Computed values

formula & symmetry & system & theory & remark & result \\
\hline
rhombohedral ordered Ga$_{0.2}$Al$_{0.8}$As$_{0.2}$Sb$_{0.8}$ & R3m & - & DFT-PBEsol & - & volume 28 Å³ per atom \\
orthorhombic MgAs$_{2}$ (magnesium arsenide) & Pna2$_{1}$ & - & DFT-PBEsol & - & volume 27 Å³ per atom \\
monoclinic CdSrBaTeO$_{6}$ & Cm & - & DFT-PBEsol & - & density 6.596 g/cm³; mean distance to the nearest neighbour 2.100 Å; lattice constant a 10.06 Å; lattice constant b 5.818 Å; lattice constant c 5.905 Å; β of the conventional cell 125.2 ° \\
orthorhombic Ga$_{2}$STe$_{2}$ & Imm2 & pressurized to 6 GPa & DFT-r2SCAN & - & lattice constant a 3.994 Å; lattice constant b 11.70 Å; lattice constant c 5.370 Å; density 5.647 g/cm³; mean distance to the nearest neighbour 2.355 Å; shortest distance from Te to its first shell of neighbours 2.583 Å \\
tetragonal In$_{3}$WTe$_{2}$ (indium tungsten telluride) & I4/mmm & - & DFT-r2SCAN & - & volume 29 Å³ per atom \\
Heusler SnCo$_{2}$Mn & - & - & DFT (LDA) & - & lowest optical phonon at the zone centre (negative if imaginary) 214.6 cm⁻¹ \\
orthorhombic La$_{3}$Zn$_{2}$Si (lanthanum zinc silicide) & Cmmm & - & DFT-r2SCAN & - & volume 26 Å³ per atom \\
trigonal Al$_{3}$PSb$_{2}$ & P3m1 & pressurized to 4.5 GPa & PBEsol+D3 & - & computed smallest direct gap 0.384 eV \\
orthorhombic Sn$_{4}$SrSe$_{2}$S$_{3}$ & Immm & lattice fixed to that of SrPb$_{4}$Se$_{2}$S$_{3}$ & HISS & - & computed smallest direct gap 0.874 eV \\
tetragonal ScHfZn$_{4}$ intermetallic & P4/mmm & - & DFT-HSE06 & without LO-TO splitting & highest zone-center phonon 223 cm⁻¹ \\
monoclinic PbSnSi$_{2}$O$_{8}$ & P2/m & - & DFT (LDA) & - & volume 10 Å³ per atom \\
Ba3MoO6 & C2/m & +2% biaxial strain in the (010) plane, other dimensions held & DFT-r2SCAN & - & energy relative to the unstrained cell 9.087 meV/atom; mean in-plane stress, positive in tension 4.067 GPa \\